Mo5TiV6, (010) film, ~13 Å thick ({110} of the parent cubic lattice), outermost V replaced by W by HSE06 hybrid DFT → computed band gap Eg 0.00 eV
Hf2InMn [P4/mmm], (110) face, slab thickness = 4.4 Å by DFT (PBEsol) → computed band gap Eg 0.00 eV
PtCu8 [I4/mmm], (001) surface, 7.3 Å film by DFT (PBEsol) → computed band gap Eg 0.00 eV
Ca3STe2 [P63/mmc], (10-10) surface, 11.0 Å film by sX-LDA (remark: doubtful: the cells may differ in a second way, such as a distortion that only some of them made, so their differences needn't come from the stated change) → computed band gap Eg 0.70 eV
Au [Im-3m] by LDA (VWN) → computed band gap Eg 0.00 eV [measured: Au (Fm-3m): band gap = 0 eV (a metal, no gap)]
ordered Sn0.75Si0.25O2 [P3] by WC → computed band gap Eg 2.45 eV
Co5Ni2 [C2/m], (001) surface, 16.2 Å film by r²SCAN+rVV10 → computed band gap Eg 0.00 eV
ordered Mg0.5Zn0.5S [Pnma], (010) face, slab thickness = 5.5 Å by HSE06 hybrid DFT → computed band gap Eg 3.07 eV
Ga4LaSc2 [Immm], (001) face, slab thickness = 8.8 Å by r2SCAN meta-GGA → computed band gap Eg 0.00 eV
KRbGeI4 [Cmcm] by DFT (PBEsol) (remark: doubtful: it relaxed to a cell whose proportions differ from the given one's by over 8%) → computed band gap Eg 0.83 eV
Sb5SeY6 [C2/m], (010) face, slab thickness = 19.2 Å by HSE06 hybrid DFT → computed band gap Eg 0.00 eV
Sr2Pb4TeSe5 [C2/m] by HSE06 hybrid DFT → computed band gap Eg 1.52 eV
HfV4W4 [Imm2] by DFT (PBEsol) → computed band gap Eg 0.00 eV
sodium tantalate [R3c] by DFT-LDA → computed band gap Eg 2.86 eV [measured: NaTaO3 (perovskite): band gap = 4.0 eV (approximate value)]
FeNiPdPt [R3m], (11-20) face, slab thickness = 5.3 Å by HSE06 hybrid DFT → computed band gap Eg 0.00 eV
Mo2NbV6 [C2/m], (001) face, slab thickness = 8.7 Å by GAM → computed band gap Eg 0.00 eV